[DFT-r2SCAN] AlC2HfTi2 in P63/mmc: magnetic moment = 0.00 μB per atom
[r2SCAN+U] Cu24Dy4Na3O32Pd in Cm (remark: 4f moments left out): magnetic moment = 0.02 μB per atom
[DFT-r2SCAN] Al2CaNi in Cmcm: magnetic moment = 0.00 μB per atom
[r2SCAN0] Ba26LuO26N in Fm-3m: magnetic moment = 0.00 μB per atom
[DFT-r2SCAN] LiO3Ru in R-3: magnetic moment = 0.00 μB per atom
[r2SCAN+rVV10] GeIn12Se35Si12 in Cm: magnetic moment = 0.00 μB per atom
[DFT-r2SCAN] C8Hf6In5O4Sc13Sr4 in I4/mmm: magnetic moment = 0.00 μB per atom
[DFT-PBEsol] KY4Ge5 in Cmcm: magnetic moment = 0.00 μB per atom
[DFT-r2SCAN] WMoC in Pca21: magnetic moment = 0.00 μB per atom
[DFT-r2SCAN] ScTaBC in Cmcm: magnetic moment = 0.00 μB per atom
[r2SCAN+rVV10] GdPPd15Se31 in P1 (remark: the magnetic order is undecided): magnetic moment = 0.15 μB per atom
[DFT-r2SCAN] GePd3Sb2 in Pnma: magnetic moment = 0.00 μB per atom